With DFT (r2SCAN), we obtain for a Zr_Ti center in Ti2N (dititanium nitride) (P4_2/mnm, No. 136) a magnetic moment on the Zr atom of 0 μ_B, a defect relaxation volume of 6.1 Å^3 and a nearest Zr–N separation of 2.16 Å.